Within r²SCAN+rVV10, MnGa2S2Se2 in P1 is found to have a V/N of 23 A^3/atom.